Computed values

rhombohedral double perovskite Ba2BiTaO6, La incorporated on the Ta sublattice, 1-in-4 replacement by mTASK => highest spin magnetic moment among all atomic sites 0.217 Bohr magnetons
Ca2Pd4SnSi3 [P-4m2], Ge incorporated on the Si sublattice (5-fold site), 1-in-12 replacement by r²SCAN => energy of substitution 0.18 eV
ordered Hg0.25Mg0.75Te [Pmm2] by HSE => calculated bandgap energy 2.07 eV
PtNi2 [C2/m] by GGA-PBEsol => average volume per atom 12.1 Å^3/atom
bcc Mo by DFT-LDA => density of electronic states g(E) within roughly 0.4 eV on either side of the Fermi level 0.668 states/eV per atom
Y4SiGeS2 [I-4m2], (100) slab, 5.6 Å thick by GGA-PBEsol => electron work function 3.57 eV
Pd8Al [I4/mmm] by GGA-PBEsol (remark: without LO-TO splitting) => highest Γ-point phonon frequency 236 1/cm
CrCo5As [P4/mmm], neutral vacant As site, periodic cell with 28 atoms by MS-PBEl => density of electronic states g(E) within roughly 0.4 eV on either side of the Fermi level 0.899 states/eV per atom, electron spin polarization in an energy window around E_F -8.14 %, net spin magnetization integrated over the cell 27.55 Bohr magnetons, highest spin magnetic moment among all atomic sites 1.588 Bohr magnetons
La8As3Se5 [R-3m], I incorporated on the Se sublattice (site 1 of 3), 1-in-10 replacement by PET-MAD-S 1.6 (machine-learned potential) => energy of substitution 2.16 eV
Mg5Rh6Bi, slab model of the (010) surface, ~13 Å slab cut parallel to {110} of the cubic parent structure, with Cd occupying the outermost Mg sites by DFT-LDA => electron work function 4.89 eV
InGaAsSb [I212121], Ge substituting for As, 12.5% Ge by HSE => calculated largest energy gap near the Fermi level 0.281 eV, calculated highest occupied to lowest unoccupied eigenvalue gap 0.000 eV
CdHg2Se3 [Cmc2_1] by vdW-DF2 => E_f -0.38 eV atom⁻¹
Ag2InNiF8 [P2/m] by HSE => highest spin magnetic moment among all atomic sites 1.708 Bohr magnetons
Ba2AuS2Cl [C2/m] by r²SCAN (remark: doubtful: the cells may differ in a second way, such as a distortion that only some of them made, so their differences needn't come from the stated change) => average volume per atom 33.4 Å^3/atom
Ti2W2CN [I-4m2], (100) surface, 4.2 Å film by r²SCAN => calculated bandgap energy 0.00 eV
FeCo3Pd2 [P-3m1], (10-10) surface, 9.1 Å film by GGA-PBEsol => mean nearest-neighbour distance 2.424 Å, film thickness measured between the outermost atomic centers 8.372 Å, shortest interatomic contact 2.316 Å
TiNi3Al4 [I4/mmm] by HSE (remark: doubtful: it includes the strain energy of another functional's geometry) => E_f -0.58 eV atom⁻¹
In3Al3As4Sb2 [Cm], Pb substituting for In (next to 2 As and 2 Sb), 1 in 9 by DFT-LDA (remark: doubtful: it includes the strain energy of another functional's geometry) => energy of substitution 1.09 eV
kyanite (Al2SiO5) [P-1], Ir incorporated on the Si sublattice (site 2 of 2), 1-in-4 replacement by HSE => calculated largest energy gap near the Fermi level 2.473 eV, calculated highest occupied to lowest unoccupied eigenvalue gap 2.473 eV, net spin magnetization integrated over the cell 1 Bohr magnetons, highest spin magnetic moment among all atomic sites 0.482 Bohr magnetons [observed: undoped Al2SiO5 (kyanite, P-1): band gap = 9.4 eV (300 K, normal-incidence specular reflectance)]
Ir2CoAl [P3m1], (11-20) surface, 5.4 Å film by DFT-LDA (remark: doubtful: it includes the strain energy of another functional's geometry) => surface energy σ 3.13 J/m^2
YPdGa2Al4 [P4/mmm], neutral vacant Pd site, periodic cell with 32 atoms by r²SCAN => average outward displacement of the defect's nearest neighbors -0.087 Å, max. displacement of host atoms 0.087 Å
CaGa4O7 [C2/c], Hg substituting for Ga (site 2 of 2), 1 in 8 by r²SCAN => net spin magnetization integrated over the cell 1 Bohr magnetons, highest spin magnetic moment among all atomic sites 0.509 Bohr magnetons
Ti4Fe2As3 [Amm2], (010) slab, 22.1 Å thick by SOGGA (remark: doubtful) => calculated bandgap energy 0.00 eV
Ta2Mo [P4/nmm] by OFR2 => density of electronic states g(E) within roughly 0.2 eV on either side of the Fermi level 0.910 states/eV per atom
Pt5PdZn2 [Pbam], Hg incorporated on the Zn sublattice, 1-in-8 replacement by HSE (remark: doubtful: it includes the strain energy of another functional's geometry) => energy of substitution 1.52 eV
MgLi2SiSe4 [I-42m] by TASK => conduction-band effective mass 0.61 m0
MnIrCoGe [F-43m], Ag incorporated on the Ir sublattice, 1-in-8 replacement by r²SCAN => energy of substitution 2.15 eV
Ca3La4 [I4/mmm], (101) surface, 3.7 Å film by MACE-MPA-0 (machine-learned potential) (remark: doubtful: the cells may differ in a second way, such as a distortion that only some of them made, so their differences needn't come from the stated change) => surface energy σ 0.57 J/m^2
InGe6Te8 [R-3], atomically thin sheet, 1 monolayer by rMS-RPBEl => density of electronic states g(E) within roughly 0.2 eV on either side of the Fermi level 0.786 states/eV per atom
Na5GaGe2 [P2_1/m], (001) slab, 8.1 Å thick by HISS => calculated bandgap energy 0.72 eV
PdAu3Cu3Sn5 [Cm], neutral Au-on-Sn antisite (site 2 of 5), 36-atom cell, from the pure elements by r²SCAN+SOC (remark: doubtful: it includes the strain energy of another functional's geometry) => formation energy E_f 0.67 eV
Y2PtAl [P4/mmm], (110) slab, 12.5 Å thick by r²SCAN+D3(BJ)+SOC => electron work function 3.58 eV